Calculated properties

Crystal & Space group & Functional & Formation energy per atom [eV/atom] \\
\hline
tetragonal Ta-Fe-Ru compound Ta$_{5}$FeRu$_{4}$ & P4/mmm & DFT-r2SCAN & -0.3 \\
tetragonal Y-Ni-In compound Y$_{2}$Ni$_{2}$In & P4/mbm & DFT-r2SCAN & -0.5 \\
cubic Hf-Co-Ir compound HfCo$_{4}$Ir & F-43m & DFT-r2SCAN & -0.3 \\
Ca3Pt2Ag & Cmmm & DFT-r2SCAN & -0.7 \\
Zr6MoAu & I4/mmm & DFT-r2SCAN & -0.1 \\
rhombohedral CdMn(CO$_{3}$)$_{2}$ & R-3 & r2SCAN+U & -1.7 \\
cubic MgRu$_{2}$Ge (magnesium ruthenium germanide) & Fm-3m & DFT-r2SCAN & -0.2 \\
AgBiSn2S4 & P2/m & DFT-r2SCAN & -0.3 \\
Ti5AgAl4 & P4/mmm & DFT-r2SCAN & -0.4 \\
monoclinic Ce$_{6}$B$_{2}$C$_{3}$Br$_{3}$ & P2/m & DFT-r2SCAN & -1.0 \\
rhombohedral Ca-Mg compound Ca$_{4}$Mg$_{3}$ & R-3 & DFT-r2SCAN & -0.1 \\
Na2U2HfTe6 & C2/m & r2SCAN+rVV10 & -1.1 \\
monoclinic La-Ni-Cu compound LaNi$_{3}$Cu$_{9}$ & C2/m & DFT-r2SCAN & -0.1 \\
YSc2Cu2Ga2 & R-3m & DFT-r2SCAN & -0.5 \\
tetragonal Ni$_{15}$Zn$_{4}$Sb (nickel zinc antimonide) & P4/mmm & DFT-r2SCAN & -0.1 \\
monoclinic MgVF$_{5}$ (magnesium vanadium fluoride) & C2/c & r2SCAN+U & -3.4 \\